{"formula": "Al", "sg": "Fm-3m", "case": "Ar migration by the interstitial mechanism, at rest Ar takes a site of Al and pushes that atom out", "xc": "r2SCAN + harmonic transition-state theory", "remark": "not checked against measurements; the small cell strains the interstitial, raising its energy; the small cell strains the saddle, raising its energy; most of the impurity would be trapped at vacancies, so a measured diffusivity would be lower; reaching this path from the most stable site may cost more", "log10 diffusivity (m²/s, T = 100 °C)": -16.6, "log10 diffusivity (m²/s, T = 400 °C)": -12.3, "log10 diffusivity (m²/s, T = 800 °C)": -10.3, "activation energy for diffusion from the Arrhenius slope at 400 °C [eV]": 0.71, "base-10 logarithm of the Arrhenius prefactor for diffusion in m²/s at 400 °C": -7.0}
{"formula": "Ta2C", "sg": "P-3m1, trigonal", "case": "migration of the N interstitial, easiest diffusion direction, lying in (001)", "xc": "RPBE + harmonic transition-state theory on rescaled r2SCAN geometries and vibrations", "remark": "not checked against measurements; one saddle of the network is mostly a move of host atoms, with an assumed prefactor", "log10 diffusivity (m²/s, T = 100 °C)": -37.6, "log10 diffusivity (m²/s, T = 400 °C)": -23.6, "log10 diffusivity (m²/s, T = 800 °C)": -17.0, "activation energy for diffusion from the Arrhenius slope at 400 °C [eV]": 2.34, "base-10 logarithm of the Arrhenius prefactor for diffusion in m²/s at 400 °C": -6.1}
{"formula": "Ti5Si3", "sg": "P63/mcm, hexagonal", "case": "migration of the S interstitial, along the slowest direction, in the (001) plane", "xc": "r2SCAN + harmonic transition-state theory", "remark": "not checked against measurements; a lower path may have been missed", "log10 diffusivity (m²/s, T = 100 °C)": -89.3, "log10 diffusivity (m²/s, T = 400 °C)": -51.6, "log10 diffusivity (m²/s, T = 800 °C)": -34.1, "activation energy for diffusion from the Arrhenius slope at 400 °C [eV]": 6.26, "base-10 logarithm of the Arrhenius prefactor for diffusion in m²/s at 400 °C": -4.7}
{"formula": "Hf", "sg": "P63/mmc, hexagonal", "case": "migration of the C interstitial, near-isotropic diffusion, value for the slowest direction", "xc": "PBEsol + harmonic transition-state theory on rescaled r2SCAN geometries and vibrations", "remark": "the same calculation in r2SCAN missed its lab check on diffusivities", "log10 diffusivity (m²/s, T = 100 °C)": -42.9, "log10 diffusivity (m²/s, T = 400 °C)": -26.4, "log10 diffusivity (m²/s, T = 800 °C)": -18.7, "activation energy for diffusion from the Arrhenius slope at 400 °C [eV]": 2.75, "base-10 logarithm of the Arrhenius prefactor for diffusion in m²/s at 400 °C": -5.8}
{"formula": "CoTi", "sg": "Pm-3m", "case": "C migration by the interstitial mechanism", "xc": "r2SCAN + harmonic transition-state theory", "remark": "not checked against measurements; run without spin, though r2SCAN and PBEsol would make the crystal ferromagnetic; the whole cell distorts at a saddle, so it may depend much on the cell's size; reaching this path from the most stable site may cost more", "log10 diffusivity (m²/s, T = 100 °C)": -21.6, "log10 diffusivity (m²/s, T = 400 °C)": -14.4, "log10 diffusivity (m²/s, T = 800 °C)": -11.0, "activation energy for diffusion from the Arrhenius slope at 400 °C [eV]": 1.21, "base-10 logarithm of the Arrhenius prefactor for diffusion in m²/s at 400 °C": -5.3}
{"formula": "Ta4N5", "sg": "I4/m, tetragonal", "case": "migration of the B interstitial, along the slowest direction, in the (001) plane", "xc": "r2SCAN+rVV10 + harmonic transition-state theory on rescaled r2SCAN geometries and vibrations", "remark": "not checked against measurements; the barrier for three-dimensional diffusion is at rougher settings; one hop wasn't confirmed by a DFT saddle, so a barrier may be higher; a lower path may have been missed; most of the impurity would be trapped at vacancies, so a measured diffusivity would be lower", "log10 diffusivity (m²/s, T = 100 °C)": -54.7, "log10 diffusivity (m²/s, T = 400 °C)": -33.1, "log10 diffusivity (m²/s, T = 800 °C)": -23.1, "activation energy for diffusion from the Arrhenius slope at 400 °C [eV]": 3.59, "base-10 logarithm of the Arrhenius prefactor for diffusion in m²/s at 400 °C": -6.2}
{"formula": "OsAl", "sg": "Pm-3m, cubic", "case": "migration of the Ar interstitial", "xc": "RPBE + harmonic transition-state theory on rescaled r2SCAN geometries and vibrations", "remark": "not checked against measurements; the small cell strains the interstitial, raising its energy; the small cell strains the saddle, raising its energy; most of the impurity would be trapped at vacancies, so a measured diffusivity would be lower", "log10 diffusivity (m²/s, T = 100 °C)": -14.2, "log10 diffusivity (m²/s, T = 400 °C)": -11.1, "log10 diffusivity (m²/s, T = 800 °C)": -9.6, "activation energy for diffusion from the Arrhenius slope at 400 °C [eV]": 0.52, "base-10 logarithm of the Arrhenius prefactor for diffusion in m²/s at 400 °C": -7.1}
{"formula": "NiSi", "sg": "Pnma, orthorhombic", "case": "migration of the P interstitial, P sitting on an Si site, Si displaced, lowest-diffusivity direction, parallel to [001]", "xc": "PBEsol + harmonic transition-state theory on rescaled r2SCAN geometries and vibrations", "remark": "not checked against measurements; the lowest interstitial has a host atom off its site, which may take a high barrier to reach; in the undisturbed crystal it would dissolve less, bind to vacancies much more strongly and perhaps move faster; one saddle of the network is mostly a move of host atoms, with an assumed prefactor; most of the impurity would be trapped at vacancies, so a measured diffusivity would be lower; reaching this path from the most stable site may cost more", "log10 diffusivity (m²/s, T = 100 °C)": -30.5, "log10 diffusivity (m²/s, T = 400 °C)": -19.9, "log10 diffusivity (m²/s, T = 800 °C)": -15.1, "activation energy for diffusion from the Arrhenius slope at 400 °C [eV]": 1.75, "base-10 logarithm of the Arrhenius prefactor for diffusion in m²/s at 400 °C": -6.8}